Calculated properties

We ran Boltzmann equation in PET-MAD, on a structure that the potential relaxed and DFT didn't, with Ta's mass set to 92.9 on Ru₂TaIn in Fm3̄m (temperature: 300, mass of: Ta, mass: 92.9) and found that its average fractional linewidth Γ/ω at room temperature from the ML-potential phonon BTE with a fictitious mass for one atomic species is 0.32 %, its proportion of lattice thermal conductivity due to intermode tunnelling at room temperature (Boltzmann transport, ML interatomic potential, modified mass for one element) is 0.61 %, its relative contribution of four-phonon processes to the scattering of heat-carrying modes at room temperature, from the Boltzmann transport equation with a machine-learned potential and one element's atomic mass modified is 9.9 % and its κ-weighted median phonon MFP at room temperature with mass substitution on one element (Boltzmann transport, ML force field) is 35.4 nm.

When BaCaMg₃F₁₀ in P2₁/c (temperature: 300, mass of: Ca, mass: 173.0) is calculated with Boltzmann equation in PET-MAD, on a structure that the potential relaxed and DFT didn't, with Ca's mass set to 173, the average fractional linewidth Γ/ω at room temperature from the ML-potential phonon BTE with a fictitious mass for one atomic species is 9.50 %.